[r2SCAN] ordered YGe0.25Si0.75 (Pmm2): Y 4d partial density of states at the Fermi level per eV per Y atom = 0.70, Ge 4s partial density of states at the Fermi level per eV per Ge atom = 0.005, Ge 4p partial density of states at the Fermi level per eV per Ge atom = 0.16, Si 3p partial density of states at the Fermi level per eV per Si atom = 0.16
[r2SCAN] ZrRh3Si2 (C2/m): calculated energy band gap = 0.00 eV
[r2SCAN] La3Ni3Cu (Cmcm): ħω_p (intraband, unscreened) = 2.73 eV, lowest principal unscreened plasma frequency = 2.45 eV, first (lowest) plasmon energy = 11.56 eV, localized surface plasmon resonance quality factor −ε_1/ε_2 at 633 nm = 0.05, solar absorptivity of the opaque material = 39 %, fraction of daylight transmitted by a 10-nm-thick film = 20 %
[HSE06] Ca3Te2Se (Immm): calculated energy band gap = 2.32 eV
[r2SCAN+rVV10] Cs2MnNp2S6 (C2/m): E_f = -1.65 eV/atom
[r2SCAN+rVV10] FrAgS (Cmcm): calculated E_g (direct) = 2.34 eV, calculated band gap including spin-orbit coupling = 2.11 eV, calculated smallest same-k valence-to-conduction gap with SOC = 2.33 eV
[r2SCAN] Ga2GeS (I-42d): calculated energy band gap = 1.18 eV
[r2SCAN] La2ScRhPd2Sn3 (Amm2): electron occupation of the 4d subshell per rhodium atom = 8.4, occupied Rh 4d band center relative to the Fermi level = -2.46 eV, electron occupation of the 4d subshell per palladium atom = 9.3, occupied Pd 4d band center relative to the Fermi level = -3.36 eV, electron occupation of the 5s subshell per tin atom = 1.3, occupied Sn 5s band center relative to the Fermi level = -7.51 eV